First-principles data

Within r2SCAN+rVV10, CdAl₂SiN₄ in Pc is found to have a bulk modulus of 202 GPa.
ZrCoBe in P6₃/mmc was studied in r2SCAN+rVV10, where its magnetization M equals 0.00 Bohr magnetons per atom.
Li₂BeGeS₄ in Pna2₁ was studied in DFT-r2SCAN, where its density equals 2.52 g/cm³, its energy above the convex hull of competing phases equals 8 meV atom⁻¹ and its cohesion energy equals 3.91 eV per atom.
CsKSb in Pnma was studied in r2SCAN+rVV10, where its density equals 3.88 g/cm³, its energy above the convex hull of competing phases equals 15 meV atom⁻¹ and its cohesion energy equals 2.09 eV per atom.
a NF₃(011) slab in Pnma was studied in r2SCAN+rVV10, where its surface energy per unit area equals 0.10 J/m².
Within DFT-r2SCAN, Hf3Zr2C2 in Cm is found to have a r.m.s. velocity on the Fermi surface of 2.20 10⁵ m/s, a plasma frequency for light polarized along a of 2.02 eV, an ωp (E ∥ b) of 2.08 eV, a plasma frequency ωp along c of 0.83 eV and an intermediate-to-minimum plasma frequency ratio of 2.5.
Within PBEsol+DMFT at 600 K with no U on the anions, paramagnetic, at long wavelengths, gamma-Fe₂SiO₄ in Fd3̄m is found to have a long-wavelength index of refraction from dynamical mean-field theory of 1.91. In experiments on Fe2SiO4 (fayalite, Pnma), the refractive index is 1.88 (at 589 nm, mean of principal indices).
Within DFT-r2SCAN, CuNiVO₄ in Cmcm is found to have a volume of 10.6 Å³ per atom.